Within r2SCAN+rVV10, V3B4 (001)/iron diselenide (010), fit 3 is found to have a shortest distance across of 2.37 Å and an interface dipole of -0.544 eV.
Within r2SCAN with HSE06 band edges, the hafnium disilicide/beryllium telluride (110) interface (remark: this method failed a lab check: a barrier's change between two contacts on one III–V crystal; this method failed a lab check: a barrier's change between two nitrides or other such compounds on Si or Ge) is found to have an electron barrier of 1.67 eV and a hole barrier of 0.734 eV.
NaHoS2 (0001)/SiC2N4 (110), fit 2 was studied in r2SCAN+rVV10, where its work of separation equals 0.0282 J/m², its shortest distance across equals 2.35 Å and its interface dipole equals -2.15 eV.
an Al0.25Ga0.75Sb/Al0.1875Ga0.8125As0.125Sb0.875 heterostructure, (001) orientation, at the in-plane lattice constant of InAs was studied in HSE06+SOC, where its electron barrier from the first layer into the second equals -0.188 eV, its hole barrier from the first layer into the second equals 0.0272 eV, its calculated first layer's gap equals 0.898 eV and its calculated second layer's gap equals 0.737 eV.
Within r2SCAN+rVV10, Fm-3m BaSe(100) on Pbca HfO2(001) is found to have a work of separation of 0.948 J/m², a shortest distance across of 2.58 Å and an interface dipole of -2.09 eV.
Within r2SCAN+rVV10, CdGa2SnAs4 (I-4, no. 82) (partner: Zn(0001)) is found to have a work of adhesion to Zn(0001) by r2SCAN+rVV10 of 0.72 J/m², a wetting ratio with Zn(0001) by r2SCAN+rVV10 of 0.603 and an energy of the interface with Zn(0001) by r2SCAN+rVV10 of 0.70 J/m².
Within r2SCAN+rVV10, magnesium oxide (100)/CZTSe (100) is found to have a work of separation of 0.206 J/m², a shortest distance across of 2.97 Å and an interface dipole of 0.0150 eV.
Within r2SCAN+rVV10, LaPd3 (100)/tungsten carbide (10-10), fit 3 is found to have a work of separation of 4.14 J/m², a shortest distance across of 2.23 Å and a contact potential of -0.526 eV.
a bilayer with tin selenide on top of hafnium trisulfide was studied in r2SCAN+rVV10 with HSE06 band edges (remark: unreliable, as it has next to no gap; this method failed a lab check: barrier for holes), where its hole barrier from the lower sheet into the upper equals -1.81 eV.
the tungsten disilicide/cadmium selenide (000-1) interface was studied in DFT (r2SCAN), where its interface energy equals 1.88 J/m².
Within r2SCAN+rVV10, copper (111)/C-terminated ditungsten carbide (110) is found to have a work of separation of 2.86 J/m², a work of adhesion (at most twice the metal's surface energy) of 2.86 J/m², a contact angle of 57.3 degrees and a spacing of 1.71 Å.
antimony (01-15)/perovskite calcium stannate (010) was studied in r2SCAN+rVV10, where its shortest distance across equals 2.10 Å and its interface dipole equals -0.391 eV.
Within r2SCAN+rVV10, NaRhO2 (10-14)/cadmium germanium arsenide (101), fit 2 is found to have a work of separation of 0.632 J/m², a shortest distance across of 2.25 Å and an interface dipole of -0.417 eV.
Within r2SCAN+rVV10, P21/c HfO2(10-1) on P4/ncc Sr3SiO5(100), fit 2 is found to have a work of separation of 1.82 J/m², a shortest distance across of 2.05 Å and an interface dipole of 1.44 eV.
Within DFT (r2SCAN), Mo3Te4 (R-3, no. 148) is found to have a bulk modulus of 37 GPa.
Within r2SCAN+rVV10, cubic tantalum nitride (100)/Zr2N2S (0001), fit 2 is found to have a shortest distance across of 1.99 Å and an interface dipole of -1.25 eV.
Within r2SCAN+rVV10, LaPd3 (110)/barium ditelluride (101) (remark: this method failed a lab check: work of separation) is found to have a work of separation of 2.06 J/m².
Within r2SCAN+rVV10, AgScO2 (01-12)/silica (110) (I-42d) is found to have a shortest distance across of 1.66 Å.
a β-Al0.25Ga1.75O3/β-AlGaO3 heterostructure, (001) orientation, at the in-plane lattice constant of β-Ga2O3 was studied in a dielectric-dependent hybrid+SOC, where its electron barrier from the first layer into the second equals 0.720 eV, its calculated first layer's gap equals 5.23 eV and its calculated second layer's gap equals 6.04 eV.
Within r2SCAN+rVV10 with HSE06 band edges, a film of hexagonal boron nitride (0001) on lead selenide (111) is found to have a valence offset (film less substrate) of -2.79 eV and a conduction offset (film less substrate) of 2.41 eV.
CdSe/Al0.6875Ga0.3125Sb on InAs(110) was studied in HSE06+SOC (remark: this method failed a lab check: barrier for electrons), where its electron barrier from the first layer into the second equals 1.22 eV.
ditellurium pentoxide (100)/tin dioxide (100), fit 2 was studied in r2SCAN+rVV10, where its work of separation equals 1.57 J/m², its shortest distance across equals 1.87 Å and its interface dipole equals 0.373 eV.
a GaAs0.6875P0.1875Sb0.125/germanium heterostructure, (110) orientation, at the in-plane lattice constant of Ge was studied in HSE06+SOC (remark: this method failed a lab check: barrier for electrons), where its electron barrier from the first layer into the second equals -0.0759 eV.
monolayer MoS2 on Ti3C2Cl2 was studied in r2SCAN+rVV10, where its unrelaxed work of separation equals 0.306 J/m², its spacing equals 3.19 Å, its work function of the contact equals 4.54 eV and its change of vacuum level on adding the sheet equals 0.180 eV.